DFT results

crystal & space group & system & method & result \\
\hline
WTlCsS$_4$ & #11 & - & r2SCAN+rVV10 & B/G 2.61; longitudinal sound velocity v$_L$ 2.41 km s⁻¹; transverse sound velocity 1.22 km s⁻¹; average speed of sound 1.36 km s⁻¹; θ$_D$ 130 K; minimal lattice thermal conductivity (k$_{min}$) 0.28 W/m·K \\
TcLiCsI$_6$ & #149 & - & r2SCAN+rVV10 & electric field gradient V$_{zz}$ at Cs -5.54 ×10²¹ V/m²; quadrupole asymmetry parameter for cesium 0.01; magnitude of C$_Q$(Cs) 0.460 MHz; position of the highest-frequency peak in the cesium NQR spectrum 0.099 MHz; electric field gradient V$_{zz}$ at Li 0.00 ×10²¹ V/m²; electric field gradient V$_{zz}$ at Tc 0.109 ×10²¹ V/m² \\
Al$_3$PdHf$_3$Ge$_2$ & #189 & - & r²SCAN & real part of the dielectric function at 633 nm 6.1; imaginary part of the dielectric function at 633 nm 23 \\
Na$_2$N$_2$H$_{18}$B$_{12}$ & #164 & - & r2SCAN+rVV10 shifted to the HSE06 gap & long-wavelength limit of the optical refractive index n$_∞$ 1.70; high-frequency dielectric constant 2.90; refractive index at 589 nm 1.73; long-wavelength Δn 0.007; birefringence at 589 nm 0.007; Abbe number (ν$_d$) 44 \\
Ba8PtIn2 & C2/m & - & r²SCAN & mass per unit volume 4.45 g/cm³ \\
PtBa$_2$LiO$_6$ & #225 & - & r²SCAN & magnitude of the Pt spin magnetic moment with spin-orbit coupling 0.72 μ_B; magnitude of the O spin magnetic moment with spin-orbit coupling 0.22 μ_B \\
monoclinic Ga$_4$Al$_2$Bi & C2/m, monoclinic & - & r²SCAN & bulk modulus B$_0$ 53 GPa \\
SmPS$_4$ & #142 & - & r2SCAN shifted to the HSE06 gap & n$_{⊥c}$ (λ = 589 nm) 2.44; RI at 589 nm (along c) 2.49 \\
Rb3K2OsO6 & C2/m & 189Os Mössbauer spectrum & r²SCAN & δ(Os) relative to the ¹⁸⁹Ir source -1.67 mm/s \\
Ga$_6$Mg$_2$Ge & #71 & - & r²SCAN & interband contribution to ε$_2$ at 3 eV 9.1; interband contribution to ε$_2$ at 5 eV 1.7 \\
SrIn2TiF8 & P2/m & - & r2SCAN+U+rVV10 & bandgap pressure coefficient α$_P$ -127 meV/GPa; calculated derivative of the band gap with respect to ln V 3.56 eV; calculated dE_g^dir/d ln V 2.58 eV; inverse volume compressibility 28.1 GPa \\
Ni$_2$ZnSe$_3$ & #164 & - & r²SCAN & R at λ = 450 nm 53 %; R at λ = 550 nm 54 %; R at λ = 633 nm 56 %; R at λ = 650 nm 55 % \\
AuFr$_3$Cl$_2$ & #71 & - & HSE06 & calculated lowest direct bandgap 3.58 eV; calculated energy gap including spin-orbit interaction 3.31 eV; calculated SOC-corrected minimum direct gap 3.45 eV \\
Sr3CaSi8 & R32 & - & r²SCAN & bulk modulus B$_0$ 65 GPa \\
Ti2Ir3Sn2 & R3m & - & r²SCAN & net μ$_{spin}$ (SOC) 0.95 μB per formula unit \\
RuSnRhO$_6$ & #102 & - & r²SCAN & 4d-projected electron count per Ru site in the occupied bands 5.8; centroid of the occupied Ru 4d PDOS (E$_F$ = 0) -3.50 eV; 2p-projected electron count per O site in the occupied bands 4.9; centroid of the occupied O 2p PDOS (E$_F$ = 0) -4.26 eV \\
AlAu$_4$Ag$_2$Ca & #166 & - & r²SCAN & V/N 18.4 Å3/atom \\
La$_6$As$_3$TeS$_2$ & #12 & - & r2SCAN+rVV10 & 5d-projected electron count per La site in the occupied bands 2.0; 4f-projected electron count per La site in the occupied bands 0.2; centroid of the occupied La 4f PDOS (E$_F$ = 0) -2.32 eV; 4s-projected electron count per As site in the occupied bands 1.5; centroid of the occupied As 4s PDOS (E$_F$ = 0) -10.54 eV; 4p-projected electron count per As site in the occupied bands 3.7 \\
Al$_3$Ca$_3$N$_5$ & #2 & - & r²SCAN & Bader partial charge averaged over Ca sites 1.47 e; Bader partial charge averaged over Al sites 2.46 e; Bader partial charge averaged over N sites -2.36 e \\
Sc$_4$COS$_2$ & #10 & - & r²SCAN & ratio of absorption cross-section to particle volume for a small sphere suspended in water at wavelengths of 400 to 700 nm 17 μm²/μm³; ratio of absorption cross-section to particle volume for a small sphere suspended in water at wavelengths of 700 to 1350 nm 18 μm²/μm³ \\
AuNaO & #139 & - & r²SCAN & r2SCAN gap without SOC 1.63 eV \\
MnK$_3$Rb$_3$Br$_8$ & #166 & - & HSE06 & calculated VBM–CBM gap 4.57 eV \\
MnCeBaN$_4$ & #11 & - & r²SCAN & E$_f$ -0.95 eV per atom \\
GaZr$_4$Sb & #124 & - & r²SCAN & density of states at the Fermi level 0.51 per eV per atom \\
BaAg$_2$C$_2$O$_6$ & #147 & - & r2SCAN+rVV10 shifted to the HSE06 gap & threshold energy for direct absorption of 1 per micrometer 4.80 eV; calculated onset–gap separation (E$_{onset}$ − E$_{gap}$) 0.71 eV; threshold energy for direct absorption of 10 per micrometer 6.35 eV; optical absorption coefficient for vertical transitions at a wavelength of 589 nm 0.00 per μm; η$_{max}$ of an ideal 0.5 μm thick solar cell (direct transitions only) 0.0 % \\
Sc$_6$PTe$_3$S$_2$ & #12 & - & r²SCAN & unscreened free-electron (Drude) plasma energy 2.78 eV; lowest principal unscreened plasma frequency 1.51 eV; lowest plasmon frequency 17.77 eV; solar absorptance of an opaque sample 56 %; T$_{lum}$ (film thickness 10 nm) 44 %; hyperbolic window width 0.53 eV \\
ReMnPb$_2$O$_6$ & #12 & - & r2SCAN+U & magnetization 0.36 T; spin polarization at the Fermi level -100 % \\
SnInAu & #2 & - & r²SCAN & electric field gradient V$_{zz}$ at In 9.03 ×10²¹ V/m²; quadrupole asymmetry parameter for indium 0.79; magnitude of C$_Q$(In) 169 MHz; position of the highest-frequency peak in the indium NQR spectrum 26.6 MHz; electric field gradient V$_{zz}$ at Sn -3.64 ×10²¹ V/m²; quadrupole asymmetry parameter for tin 0.98 \\
MnMgLa$_2$Sr$_2$O$_8$ & #123 & - & r2SCAN+U & electric field gradient V$_{zz}$ at Sr -6.65 ×10²¹ V/m²; quadrupole asymmetry parameter for strontium 0.00; magnitude of C$_Q$(Sr) 49.1 MHz; position of the highest-frequency peak in the strontium NQR spectrum 8.18 MHz; electric field gradient V$_{zz}$ at La -2.74 ×10²¹ V/m²; quadrupole asymmetry parameter for lanthanum 0.00 \\
C$_5$H$_5$Br$_2$N & #29 & - & r2SCAN+rVV10 & Bader partial charge averaged over C sites 0.21 e; Bader partial charge averaged over H sites 0.20 e; Bader partial charge averaged over N sites -1.36 e; Bader partial charge averaged over Br sites -0.34 e \\
Sn$_4$Al$_2$Y$_3$ & #12 & - & r²SCAN & ratio of absorption cross-section to particle volume for a small sphere suspended in water at wavelengths of 400 to 700 nm 11 μm²/μm³; ratio of absorption cross-section to particle volume for a small sphere suspended in water at wavelengths of 700 to 1350 nm 4.4 μm²/μm³ \\
Ru$_2$WMg & #225 & - & r²SCAN & G 127 GPa; Young's modulus (Y) 326 GPa; Poisson's coefficient ν 0.28; mass per unit volume 11.7 g/cm³; inverse volume compressibility 246 GPa; A$_U$ 0.03 \\